Simulation summary

With r2SCAN meta-GGA, we obtain for Sr5CdP2F (I4/mcm) a compression modulus of 38 GPa.
With r²SCAN+rVV10, we obtain for K2AgBi (Cmcm) a compression modulus of 19 GPa.
With r2SCAN meta-GGA, we obtain for Rb3InSb2 (Ibam) a compression modulus of 13 GPa.
Calculations on NbSbO5 (Cc) with r2SCAN meta-GGA yield a compression modulus of 76 GPa.
With r²SCAN+rVV10, we obtain for MgZnBe2Te4 (Pc) a compression modulus of 52 GPa.
With r²SCAN+rVV10, we obtain for La3CuSnSe7 (P6_3) a compression modulus of 55 GPa.
With r2SCAN meta-GGA, we obtain for SmRh2Si2 (I4/mmm) a compression modulus of 159 GPa.
With r²SCAN+rVV10, we obtain for BaCrP (P4/nmm) a compression modulus of 24 GPa.
With r2SCAN meta-GGA, we obtain for Tl3Ga9O2S13 (P-6) a compression modulus of 39 GPa.
Calculations on Ac4Ga2AsN5 (C2/c) with r²SCAN+rVV10 yield a compression modulus of 100 GPa.
With r2SCAN meta-GGA, we obtain for Sr12GdBi10Cu12ScS36 (Pm) a compression modulus of 54 GPa.
With r2SCAN meta-GGA, we obtain for Ba2CrS4 (Pnma) a compression modulus of 37 GPa.
Calculations on Cu2PoO4 (I4_1/a) with r2SCAN meta-GGA yield a compression modulus of 179 GPa.
Calculations on Co2HfGe (P6_3/mmc) with r2SCAN meta-GGA yield a compression modulus of 161 GPa.
With r2SCAN meta-GGA, we obtain for GdLuSiO5 (P2_1/c) a compression modulus of 144 GPa.
With r2SCAN meta-GGA, we obtain for Pd9Be7Al2 (Cmmm) a compression modulus of 179 GPa.